CuSnO2 (P4mm), Ga_{Cu} defect, 12.5% Ga / rev-vdW-DF2 / lattice constant a: 3.839 Å / lattice constant c: 4.362 Å / mean distance from the doped site to its 4 nearest neighbours: 1.934 Å / change in volume per atom: 0.606 %